First-principles data

[r2SCAN+SOC] AuSnAs [C2] (remark: The undoped crystal's own electrons and holes change the coefficient by 10 μV/K or more up to 10¹⁹ per cm³ at 300 K, up to 10²⁰ at 600 K and up to 10²⁰ at 900 K, and the second set's often at heavier doping and lower temperature too. Those values, of which some even have their sign reversed, hang on the gap, and on giving electrons and holes the same relaxation time. r2SCAN usually makes a gap too narrow. HSE06 gives these bands a gap of 0.14 eV): intrinsic Seebeck coefficient along the direction of highest electrical conductivity at room temperature = -10 uV/K, intrinsic Seebeck coefficient along the direction of highest electrical conductivity at 600 K = 8 uV/K, intrinsic Seebeck coefficient along the direction of highest electrical conductivity at 900 K = 9 uV/K, intrinsic Seebeck coefficient along the second most conductive axis at room temperature = -130 uV/K, intrinsic Seebeck coefficient along the second most conductive axis at 600 K = -110 uV/K, intrinsic Seebeck coefficient along the second most conductive axis at 900 K = -76 uV/K